1. NbNi3 on an AlAs (001) substrate: r2SCAN interface energy 1.08 J/m²
2. Hf2Ni on a GaN (0001) substrate: r2SCAN interface energy -2.58 J/m²
3. Ta2AlC on AlSb(110): r2SCAN interface energy 1.36 J/m²
4. TiSi on a Si (111) substrate, with Sc segregation: r2SCAN interface energy 0.75 J/m²
5. IrSi on Si(001), with segregated Ca: r2SCAN interface energy 0.97 J/m²
6. La5Si3 on a Si (111) substrate, with Li segregation: r2SCAN interface energy -0.04 J/m²
7. Pb on AlGaSb2(001): r2SCAN interface energy 0.42 J/m²
8. Ag on an InGaAs2 (110) substrate: r2SCAN interface energy 0.72 J/m²